With r²SCAN, we obtain for Cu dissolved in hexagonal Pd2Si (P-62m) (rich limits set by the pure elements or spontaneous vacancies, ignoring other compounds) (remark: this method missed its lab check) an activation energy for Pd-vacancy-mediated diffusion at equilibrium under Pd-rich conditions, referenced to the most stable site of 3.85 eV and a Si-rich equilibrium activation enthalpy of diffusion via V_Pd, with its most stable site as the zero of energy of 1.41 eV.